First-principles data

formula & space group & case & method & remark & substitution energy E$_{sub}$ [eV] \\
\hline
CaMnRuSi2 & I-4m2 & Ge substituting for Si, 1 in 10 & WC & doubtful: it includes the strain energy of another functional's geometry & 0.36 \\